Computed values

According to DFT (r2SCAN), Ni5PdC2 in C2 has an average distance from Ni to its 2 nearest neighbors of 1.870 Å and an average distance from Pd to its 2 nearest neighbors of 2.072 Å.